PBEsol ΔSCF on r²SCAN+rVV10 geometries run on bare amorphous InGaZnO4, surface Ga atom (bonded to 3 O, and to Cl of the adsorbate; 1.1 Å below the adsorbate-free surface's top heavy atom) beside reacted SiCl4 (split into Cl3Si (on O and Zn) and Cl (on Ga)), coverage 0.86 per nm² (remark: its lab check passed, but had no case like this; one small patch, and a learned potential made the glass; other products may be lower) finished: ΔE_B(Ga 2p3/2) relative to the substrate line = 0.69 eV